{"compound": "C substituting for Si at the metastable form of the coincidence interface of Si-terminated NiSi2(111) with N-terminated TiN(111)", "system": "substituting for Si 1.7 Å from the interface plane, one solute atom per 0.88 nm², matched at 7:12 surface cells, rotated by 10.9°, TiN strained by -2.8% and -2.8%", "method": "r²SCAN", "remark": "not checked against measurements; an idealized interface, with no sites tried inside the TiN; the clean interface may be only metastable; the solute relaxes over 1 Å off that site", "segregation energy from its most stable form, off the lattice sites beside an empty Si site, in bulk NiSi2 (negative if bound) [eV]": -1.41}